DFT results

Task: estimate the PBEsol result for the (010) surface of As4HfMo (Cm, no. 8) (6.7 Å film).
Answer: surface formation energy 1.6 J/m2

Q: What does r2SCAN give for the (110) surface of rock-salt OZn (6.0 Å film)?
A: The surface formation energy is 1.7 J/m2.

Task: estimate the vdW-DF-cx result for the (11-20) surface of PbSSeSn (R3m, no. 160) (6.3 Å film) (remark: doubtful: it includes the strain energy of another functional's geometry).
Answer: surface formation energy 0.6 J/m2

Task: estimate the PBE result for the (010) surface of black orthorhombic CsI3Pb (4.9 Å film).
Answer: surface formation energy 0.1 J/m2

In experiments on Nb (Im-3m), the mean surface energy is 2.1 J/m² (high temperature, printed temperature unit doubtful).
Task: estimate the PBEsol result for the (110) surface of bcc Nb (4.6 Å film).
Answer: surface formation energy 2.3 J/m2

Q: What does PET-OMat-S (machine-learned potential) give for the (010) surface of CNZr2 (C2/m, no. 12) (6.6 Å film)?
A: The surface formation energy is 2.7 J/m2.

Task: estimate the PBE result for the (100) surface of ThCr2Si2-type BaPd2As2 (I4/mmm) (4.5 Å film) (remark: doubtful: it includes the strain energy of another functional's geometry).
Answer: surface formation energy 0.7 J/m2

Q: What does PBE give for the (100) surface of BaCuGaP2 (I-4m2, no. 119) (5.9 Å film)?
A: The surface formation energy is 0.8 J/m2.

Task: estimate the PBE result for the (11-20) surface of LiNbO3-type ZnSnO3 (R3c) (5.4 Å film).
Answer: surface formation energy 1.1 J/m2

Task: estimate the PBE result for the (110) surface of In2TeS (Pmn21) (7.8 Å film) (remark: doubtful: it includes the strain energy of another functional's geometry).
Answer: surface formation energy 0.1 J/m2

Q: What does PBE give for the (010) surface of TiW4 (Fmmm) (9.0 Å film) (remark: doubtful: it includes the strain energy of another functional's geometry)?
A: The surface formation energy is 3.0 J/m2.

Task: estimate the PET-OMat-S (machine-learned potential) result for the (11-20) surface of BeS2Zn (R3m, no. 160) (9.0 Å film).
Answer: surface formation energy 0.4 J/m2

Task: estimate the PET-MAD-S 1.6 (machine-learned potential) result for the (10-10) surface of L11 CuPt (5.5 Å film).
Answer: surface formation energy 2.1 J/m2

Q: What does SevenNet-l3i5 (machine-learned potential) give for the (100) surface of Hf2KLaO6 (I-42m, no. 121) (8.5 Å film)?
A: The surface formation energy is 1.0 J/m2.

Task: estimate the PET-OMAD-S (machine-learned potential) result for the (001) surface of rock-salt NTi (14.9 Å film).
Answer: surface formation energy 1.4 J/m2

Q: What does PET-OMAD-S (machine-learned potential) give for the (11-20) surface of CaGe2 (P-3m1) (10.1 Å film)?
A: The surface formation energy is 0.7 J/m2.